Calculated properties

Calculations on Mo3Si (trimolybdenum silicide) [Pm-3n] (Cr3Si-type crystal, [110] shear loading on (001), cell otherwise free to relax) with RPBE yield a shear component of the Cauchy stress at an imposed shear strain of 1.4% of 1.49 GPa, a shear component of the Cauchy stress at an imposed shear strain of 3.5% of 3.74 GPa, a shear component of the Cauchy stress at an imposed shear strain of 7% of 7.41 GPa, a shear component of the Cauchy stress at an imposed shear strain of 10.5% of 10.9 GPa, a shear component of the Cauchy stress at an imposed shear strain of 14% of 14.0 GPa and a shear component of the Cauchy stress at an imposed shear strain of 17.5% of 16.5 GPa.
With PBEsol, we obtain for ZnTe [F-43m] (in shear on (111) along [1-10], other stresses relaxed) a shear component of the Cauchy stress at an imposed shear strain of 1.4% of 0.26 GPa, a shear component of the Cauchy stress at an imposed shear strain of 3.5% of 0.66 GPa, a shear component of the Cauchy stress at an imposed shear strain of 7% of 1.29 GPa, a shear component of the Cauchy stress at an imposed shear strain of 10.5% of 1.87 GPa, a shear component of the Cauchy stress at an imposed shear strain of 14% of 2.37 GPa and a shear component of the Cauchy stress at an imposed shear strain of 17.5% of 2.79 GPa.
Calculations on TaAl3 [I4/mmm] (D022 structure, in shear on (001) along [110], other stresses relaxed) with PBEsol yield a shear component of the Cauchy stress at an imposed shear strain of 1.4% of 1.54 GPa, a shear component of the Cauchy stress at an imposed shear strain of 3.5% of 3.82 GPa, a shear component of the Cauchy stress at an imposed shear strain of 7% of 7.46 GPa, a shear component of the Cauchy stress at an imposed shear strain of 10.5% of 10.8 GPa, a shear component of the Cauchy stress at an imposed shear strain of 14% of 13.6 GPa and a shear component of the Cauchy stress at an imposed shear strain of 17.5% of 15.4 GPa.
With PBEsol, we obtain for BaF2 (barium fluoride) [Fm-3m] (fluorite, sheared on the (001) plane in the [100] direction, all other stresses relaxed to zero) a shear component of the Cauchy stress at an imposed shear strain of 21% of 5.33 GPa, a shear component of the Cauchy stress at an imposed shear strain of 24.5% of 6.12 GPa and a shear component of the Cauchy stress at an imposed shear strain of 28% of 6.76 GPa.